Calculated properties

TiBr4 adsorbed on Al-terminated γ-TiAl(110) | optB88-vdW//rev-vdW-DF2 (remark: the same calculation in rev-vdW-DF2 missed its lab check on binding energies) | harmonic free energy of adsorption at 10 Pa (200 °C) -1.05 eV | harmonic free energy of adsorption at 10 Pa (300 °C) -0.78 eV | harmonic free energy of adsorption at 10 Pa (400 °C) -0.51 eV